Computed values

adlayer of atomic Cu on Al/Cu-terminated θ-CuAl2(101), A = 1.41 nm² by r2SCAN+rVV10//rev-vdW-DF2 (remark: not checked against measurements; the surface itself rearranges; lies above a mixture of thinner and denser layers in rev-vdW-DF2) => mean formation energy per adsorbate under Cu-rich conditions (μ_Cu of the bulk solid) at 4.3 nm⁻² -0.05 eV